H + SiH(CH3)3 → H2 + Si(CH3)3 (abstraction, gas phase) by r2SCAN-D4//ωB97X-D3(BJ) (remark: the same calculation in ωB97M-V missed its lab check on activation energies; a lower saddle may exist) → activation enthalpy at 298 K relative to the separated reactants on the doublet surface -15.8 kJ mol⁻¹
gas-phase reaction Ir(iPr-amd)(chd) + H2 → IrH(chd) + HiPr-amd, chd: 1,3-cyclohexadiene, iPr-amd: N,N'-diisopropylacetamidinato by r2SCAN-D4//PBE0-D3(BJ) (remark: not checked against measurements; the saddle lies below the separated products; oxidative addition wasn't searched) → enthalpy of activation at 298 K (one step, relative to separated reactants) 43.9 kJ mol⁻¹
gas-phase abstraction CuI + H → Cu + HI by PBE0-D3(BJ)//ωB97X-D3(BJ) (remark: the same calculation in ωB97M-V missed its lab check on activation energies; the saddle lies below the separated products) → activation enthalpy at 298 K relative to the separated reactants on the doublet surface -56.2 kJ mol⁻¹
gas-phase reaction GaMe3 + NH3 → GaMe2(NH2) + CH4 by PBE0-D3(BJ) (remark: not checked against measurements; the barrier from the reactants' complex may be much higher) → enthalpy of activation at 298 K (one step, relative to separated reactants) 58.9 kJ mol⁻¹, ΔS‡ (298 K, 1 bar), one step, relative to separated reactants -153 J/(mol K)
gas-phase abstraction Cu(iPr-amd) + H → Cu(CH3CH(CH3)NC(CH2)NCH(CH3)CH3) + H2, iPr-amd: N,N'-diisopropylacetamidinate by PBE0-D3(BJ)//ωB97X-D3(BJ) (remark: the same calculation in ωB97M-V missed its lab check on activation energies) → activation enthalpy at 298 K relative to the separated reactants on the doublet surface 16.9 kJ mol⁻¹
gas-phase reaction Cu(dmap)2 + NH3 → Cu(NH2)(dmap) + Hdmap, dmap: 1-dimethylamino-2-propoxo by ωB97M-V//PBE0-D3(BJ) (remark: not checked against measurements; the saddle lies below the separated products; the barrier from the reactants' complex may be much higher) → enthalpy of activation at 298 K (one step, relative to separated reactants) 40.9 kJ mol⁻¹, ΔG‡ (298 K, 1 bar), one step, relative to separated reactants 90 kJ mol⁻¹, ΔG‡ (500 K, 1 bar), one step, relative to separated reactants 123 kJ mol⁻¹, ΔG‡ (700 K, 1 bar), one step, relative to separated reactants 156 kJ mol⁻¹
the gas-phase ligand exchange SiH3N(CH3)2 + Al(N(CH3)2)3 → SiH2(N(CH3)2)2 + AlH(N(CH3)2)2 by PW6B95-D3(BJ)//ωB97X-D3(BJ) (remark: not checked against measurements; the saddle lies below the separated products; a lower saddle may exist) → activation enthalpy at 298 K relative to the separated reactants on the singlet surface -14.4 kJ mol⁻¹
gas-phase reaction PH2(OEt) → PH2(OH) + C2H4 by PBE0-D3(BJ) (remark: not checked against measurements) → enthalpy of activation, ΔH‡, at T = 298 K for one step 252.8 kJ mol⁻¹, entropy of activation at 298 K and 1 bar (one step) 9 J/(mol K)
the gas-phase reaction GaMe2(NHiPr) → GaHMe2 + HN=CMe2 by ωB97M(2)//PBE0-D3(BJ) (remark: not checked against measurements) → enthalpy of activation, ΔH‡, at T = 298 K for one step 140.8 kJ mol⁻¹
gas-phase reaction B(OEt)3 → B(OH)(OEt)2 + C2H4 by ωB97M(2)//PBE0-D3(BJ) (remark: not checked against measurements) → enthalpy of activation, ΔH‡, at T = 298 K for one step 274.7 kJ mol⁻¹
the gas-phase protolysis MoO2Br2 + HI → MoO2BrI + HBr by CCSD(T)//ωB97X-D3(BJ) (remark: the same calculation in ωB97M-V missed its lab check on activation energies; its basis overbinds saddles with such heavy atoms, so the barrier is probably too low) → activation enthalpy at 298 K relative to the separated reactants on the singlet surface 48.6 kJ mol⁻¹
gas-phase reaction SiF3(OiPr) → SiF3(OH) + propene by CCSD(T)//PBE0-D3(BJ) (remark: not checked against measurements) → enthalpy of activation, ΔH‡, at T = 298 K for one step 233.3 kJ mol⁻¹
gas-phase reaction Si(CH3)2(N(CH3)2)2 + C6H5OH → Si(CH3)2(OC6H5)(N(CH3)2) + HN(CH3)2, second reactant: a molecular model of a phenolic hydroxyl; surface modeled: an oxidised carbon mask, or a resist by PW6B95-D3(BJ)//ωB97X-D3(BJ) (remark: not checked against measurements; part of the path wasn't followed, so the barrier may be higher) → activation enthalpy at 298 K relative to the separated reactants on the singlet surface 45.3 kJ mol⁻¹
gas-phase formation of CH3SiCl(CH3)SiH3 and CH4 from SiCl(CH3)3 and SiH4 by silylation by PW6B95-D3(BJ)//ωB97X-D3(BJ) (remark: not checked against measurements) → activation enthalpy at 298 K relative to the separated reactants on the singlet surface 298.8 kJ mol⁻¹
gas-phase reaction SiHCl3 + HF → SiFCl3 + H2 by CCSD(T)//PBE0-D3(BJ) (remark: not checked against measurements; the barrier from the reactants' complex may be much higher) → enthalpy of activation at 298 K (one step, relative to separated reactants) 150.9 kJ mol⁻¹
gas-phase ligand exchange Pt(CH3)3Cp + BH3 → PtH(CH3)2Cp + BH2CH3 by PBE0-D3(BJ)//ωB97X-D3(BJ) (remark: not checked against measurements) → activation enthalpy at 298 K relative to the separated reactants on the singlet surface 45.3 kJ mol⁻¹
gas-phase reaction Mg(OiPr)2 + NH3 → Mg(NH2)(OiPr) + iPrOH by r2SCAN-D4//PBE0-D3(BJ) (remark: not checked against measurements; the saddle lies below the separated products; the reactants first form a complex; the barrier from the reactants' complex may be much higher) → enthalpy of activation at 298 K (one step, relative to separated reactants) -45.9 kJ mol⁻¹
the gas-phase reaction Si(CH3)2(N(CH3)2)2 + Si(OH)2(OSiH3)2 → Si(CH3)2(N(CH3)2)(OSi(OH)(OSiH3)2) + HN(CH3)2, second reactant: a molecular model of a geminal silanol; surface modeled: silica by ωB97M-V//ωB97X-D3(BJ) (remark: not checked against measurements; part of the path wasn't followed, so the barrier may be higher) → activation enthalpy at 298 K relative to the separated reactants on the singlet surface 17.8 kJ mol⁻¹
gas-phase reaction Ir(EtCp)(cod) + NH3 → Ir(NH2)(cod) + EtCpH, cod: 1,5-cyclooctadiene by ωB97M(2)//ωB97M-V (remark: not checked against measurements; the saddle lies below the separated products; the barrier from the reactants' complex may be much higher) → enthalpy of activation at 298 K (one step, relative to separated reactants) 150.5 kJ mol⁻¹
the gas-phase protolysis RuOF4 + HCl → RuOClF3 + HF by PW6B95-D3(BJ)//ωB97X-D3(BJ) (remark: the same calculation in ωB97M-V missed its lab check on activation energies; part of the path wasn't followed, so the barrier may be higher) → activation enthalpy at 298 K relative to the separated reactants on the singlet surface 37.7 kJ mol⁻¹
gas-phase protolytic ligand exchange between TiBr4 and (CH3)3CNH2 forming Ti((CH3)3CNH)Br3 and HBr by ωB97M-V//ωB97X-D3(BJ) (remark: this method missed its lab check on activation energies) → activation enthalpy at 298 K relative to the separated reactants on the singlet surface 50.0 kJ mol⁻¹
the gas-phase reaction Sn(hfac)2 + H2O → Sn(OH)(hfac) + Hhfac, hfac: hexafluoroacetylacetonato by PBE0-D3(BJ) (remark: not checked against measurements; the saddle lies below the separated products; the barrier from the reactants' complex may be much higher) → enthalpy of activation at 298 K (one step, relative to separated reactants) 33.9 kJ mol⁻¹, ΔS‡ (298 K, 1 bar), one step, relative to separated reactants -148 J/(mol K)
homogeneous gas reaction in which WF6 and Zn(C2H5)2 swap ligands to yield W(C2H5)F5 and Zn(C2H5)F by PBE0-D3(BJ)//ωB97X-D3(BJ) (remark: not checked against measurements) → activation enthalpy at 298 K relative to the separated reactants on the singlet surface 59.6 kJ mol⁻¹
the gas-phase reaction Al(N(CH3)2)(C2H5)2 → AlH(C2H5)2 + CH3NCH2 by r2SCAN+rVV10//PBE0-D3(BJ) (remark: the same calculation in ωB97M-V missed its lab check on main-group barriers; the saddle lies below the separated products) → ΔH‡ at 298 K for one step 140.8 kJ mol⁻¹
gas-phase H2O activation by CuCl through oxidative addition to yield CuH(OH)Cl by ωB97M-V//ωB97X-D3(BJ) (remark: this method missed its lab check on activation energies) → enthalpy of activation at 298 K (triplet pathway, from separated reactants) 293.4 kJ mol⁻¹
the gas-phase abstraction SiHF3 + H → SiF3 + H2 by PW6B95-D3(BJ)//ωB97X-D3(BJ) (remark: the same calculation in ωB97M-V missed its lab check on activation energies) → activation enthalpy at 298 K relative to the separated reactants on the doublet surface 19.5 kJ mol⁻¹
gas-phase reaction S(OtBu)2 → S(OH)(OtBu) + Me2C=CH2 by ωB97M-V//PBE0-D3(BJ) (remark: not checked against measurements) → enthalpy of activation, ΔH‡, at T = 298 K for one step 217.3 kJ mol⁻¹, ΔG^‡ for one step at 298 K, 1 bar 212 kJ mol⁻¹, ΔG^‡ for one step at 500 K, 1 bar 208 kJ mol⁻¹, ΔG^‡ for one step at 700 K, 1 bar 205 kJ mol⁻¹
MoO2Cl2 + CO → MoOCl2 + CO2 (O transfer, gas phase) by CCSD(T)//ωB97X-D3(BJ) (remark: the same calculation in ωB97M-V missed its lab check on activation energies; its basis overbinds saddles with such heavy atoms, so the barrier is probably too low) → enthalpy of activation at 298 K (triplet pathway, from separated reactants) 284.0 kJ mol⁻¹
gas-phase reaction PH2(tBu) + H2O → PH(tBu)(OH) + H2 by ωB97M-V//PBE0-D3(BJ) (remark: not checked against measurements; the barrier from the reactants' complex may be much higher) → enthalpy of activation at 298 K (one step, relative to separated reactants) 253.6 kJ mol⁻¹, ΔG‡ (298 K, 1 bar), one step, relative to separated reactants 299 kJ mol⁻¹, ΔG‡ (500 K, 1 bar), one step, relative to separated reactants 330 kJ mol⁻¹, ΔG‡ (700 K, 1 bar), one step, relative to separated reactants 361 kJ mol⁻¹
gas-phase reaction Zr(NMe2)3(O2CH) → ZrH(NMe2)3 + CO2 by r2SCAN-D4//PBE0-D3(BJ) (remark: not checked against measurements; the saddle lies below the separated products) → enthalpy of activation, ΔH‡, at T = 298 K for one step 172.9 kJ mol⁻¹
the gas-phase reaction HfCp2(NMe2)2 → HfCp2H(NMe2) + MeN=CH2 by r2SCAN-D4//PBE0-D3(BJ) (remark: not checked against measurements) → enthalpy of activation, ΔH‡, at T = 298 K for one step 210.7 kJ mol⁻¹
gas-phase reaction SbH2(iBu) → SbH + isobutane by ωB97M(2)//PBE0-D3(BJ) (remark: not checked against measurements; the products need a change of spin) → enthalpy of activation, ΔH‡, at T = 298 K for one step 178.4 kJ mol⁻¹